DFT results

- the gas-phase reaction PtCl2 → PtCl + Cl: r²SCAN-D4//PBE0-D3(BJ) (remark: not checked against measurements; spin-orbit coupling is treated only roughly; the program warned about an electronic state) bond dissociation enthalpy at 298 K 380.1 kJ mol⁻¹
- gas-phase reaction AsCl2(OH) → AsCl2 + OH: r²SCAN-D4//PBE0-D3(BJ) (remark: not checked against measurements) bond dissociation enthalpy at 298 K 345.4 kJ mol⁻¹
- gas-phase reaction SiHF3 → SiHF2 + F: ωB97M(2)//PBE0-D3(BJ) bond dissociation enthalpy at 298 K 677.0 kJ mol⁻¹
- the gas-phase reaction ScCl2(OiPr) → ScCl2 + OiPr: ωB97M-V//PBE0-D3(BJ) (remark: not checked against measurements; unsure, as CCSD(T) disagrees) bond dissociation enthalpy at 298 K 485.6 kJ mol⁻¹, ΔG_rxn at 298 K and 1 bar 438 kJ mol⁻¹, ΔG_rxn at 500 K and 1 bar 403 kJ mol⁻¹, ΔG_rxn at 700 K and 1 bar 368 kJ mol⁻¹
- gas-phase reaction Mg(thd)2 → Mg(thd) + thd, thd: 2,2,6,6-tetramethyl-3,5-heptanedionato: r²SCAN-D4//PBE0-D3(BJ) (remark: not checked against measurements) bond dissociation enthalpy at 298 K 521.4 kJ mol⁻¹
- gas-phase reaction BCl2(dmp) → BCl2 + dmp, dmp: 3-dimethylaminopropyl: CCSD(T)//PBE0-D3(BJ) (remark: not checked against measurements) bond dissociation enthalpy at 298 K 534.1 kJ mol⁻¹
- gas-phase reaction BiCl3 → BiCl2 + Cl: CCSD(T)//PBE0-D3(BJ) (remark: not checked against measurements) bond dissociation enthalpy at 298 K 291.1 kJ mol⁻¹
- gas-phase reaction InF3(OMe2) → InF3 + Me2O: ωB97M-V//PBE0-D3(BJ) (remark: this method missed its lab check) bond dissociation enthalpy at 298 K 113.7 kJ mol⁻¹, ΔG_rxn at 298 K and 1 bar 73 kJ mol⁻¹, ΔG_rxn at 500 K and 1 bar 44 kJ mol⁻¹, ΔG_rxn at 700 K and 1 bar 14 kJ mol⁻¹
- gas-phase reaction NbI2 → NbI + I: r²SCAN-D4//PBE0-D3(BJ) (remark: not checked against measurements) bond dissociation enthalpy at 298 K 336.8 kJ mol⁻¹
- gas-phase reaction Al(CF3)3 → Al(CF3)2 + CF3: ωB97M-V//PBE0-D3(BJ) (remark: not checked against measurements) bond dissociation enthalpy at 298 K 320.9 kJ mol⁻¹, ΔG_rxn at 298 K and 1 bar 266 kJ mol⁻¹, ΔG_rxn at 500 K and 1 bar 227 kJ mol⁻¹, ΔG_rxn at 700 K and 1 bar 188 kJ mol⁻¹
- the gas-phase reaction GeCl2(OH)2 → GeCl2(OH) + OH: r²SCAN-D4//PBE0-D3(BJ) (remark: not checked against measurements) bond dissociation enthalpy at 298 K 397.5 kJ mol⁻¹
- the gas-phase reaction SnF4(CO) → SnF4 + CO: ωB97M-V//PBE0-D3(BJ) in PySCF (remark: not checked against measurements) bond dissociation enthalpy at 298 K 22.6 kJ mol⁻¹